First-principles data

Within r2SCAN+rVV10, a surface O atom (bonded to 3 Zr, and to Si of the adsorbate; 1.1 Å below the adsorbate-free surface's top heavy atom) beside intact adsorbed SiH2(NEt2)2 on hydroxylated monoclinic ZrO2(-111), with 4.5 bridging OH per nm² (coverage 0.75 per nm²) (remark: a bond of the surface opens) is found to have a smallest bond length d(O–Zr) of 2.17 angstrom, a distance from O to its farthest bonded Zr neighbor of 2.44 angstrom and an O–Si bond length to the adsorbate of 1.71 angstrom.